- silver carbonate (space group P2_1/m), -2.4% uniaxial strain along [010], other dimensions held: HSE06@PBE calculated band gap 1.82 eV [observed: unstrained Ag2CO3 (monoclinic, P21/m): band gap 2.5 eV]